Calculated properties

With DFT-LDA, we obtain for CrNbN$_2$ (chromium niobium nitride) (P4/mmm) (FM spin arrangement) a D(E) averaged from about 0.4 eV below to about 0.4 eV above E$_F$ of 0.513 states/eV per atom, a spin polarization near E$_F$ of 5.98 % and a maximum local spin moment of 2.059 μB.
With DFT-LDA, we obtain for TiReS$_2$Se$_2$ (Pm) a D(E) averaged from about 0.4 eV below to about 0.4 eV above E$_F$ of 0.479 states/eV per atom.
Calculations on RhCo5Al6 (P4/mmm) with DFT-LDA (remark: doubtful) yield a D(E) averaged from about 0.4 eV below to about 0.4 eV above E$_F$ of 0.407 states/eV per atom.
With DFT (PBE), we obtain for wolframite-type FeWO$_4$ (non-spin-polarized) (remark: doubtful: the average over energy may be far from the value at the Fermi level itself, and can even change the other way) a D(E) averaged from about 0.4 eV below to about 0.4 eV above E$_F$ of 0.570 states/eV per atom.
Calculations on Co$_8$SiGe$_3$ (P$\bar{6}$m2) with r2SCAN meta-GGA yield a D(E) averaged from about 0.4 eV below to about 0.4 eV above E$_F$ of 0.991 states/eV per atom.
With DFT (PBEsol), we obtain for Ti$_8$Si$_5$Ge$_3$ (Pm) ((001) plane strained biaxially by +2%) a D(E) averaged from about 0.4 eV below to about 0.4 eV above E$_F$ of 0.623 states/eV per atom, a ΔE vs. the undeformed cell of 5.286 meV atom⁻¹ and a half-trace of the in-plane stress tensor (compression negative) of 1.543 GPa.
With LAK, we obtain for TiVO4 (P21/c) a D(E) averaged from about 0.4 eV below to about 0.4 eV above E$_F$ of 0.201 states/eV per atom, a spin polarization near E$_F$ of 99.06 % and a maximum local spin moment of 0.985 μB.
Calculations on Fe$_5$B$_2$Ge (I4/mcm) (in the Fe$_5$B$_2$Si lattice) with DFT (PBE) yield a D(E) averaged from about 0.4 eV below to about 0.4 eV above E$_F$ of 0.870 states/eV per atom, a spin polarization near E$_F$ of -40.23 % and a maximum local spin moment of 2.108 μB.
Calculations on HfZr$_4$WN$_6$ (hafnium zirconium tungsten nitride) (Pm) with AM05 yield a D(E) averaged from about 0.4 eV below to about 0.4 eV above E$_F$ of 0.332 states/eV per atom.
Calculations on ZrTi$_4$V$_2$N$_7$ (zirconium titanium vanadium nitride) (R3m) with DFT (PBEsol) yield a D(E) averaged from about 0.4 eV below to about 0.4 eV above E$_F$ of 0.521 states/eV per atom.
With DFT (PBE), we obtain for Mg$_2$Pt$_2$TlHgSi$_2$ (P3m1) (+2.4% biaxial strain in (0001), no Poisson relaxation) a D(E) averaged from about 0.4 eV below to about 0.4 eV above E$_F$ of 0.304 states/eV per atom and a half-trace of the in-plane stress tensor (compression negative) of 3.709 GPa.
With DFT (PBE), we obtain for Hf$_2$Si$_4$C$_3$Ge$_3$ (P3m1) a D(E) averaged from about 0.4 eV below to about 0.4 eV above E$_F$ of 0.134 states/eV per atom.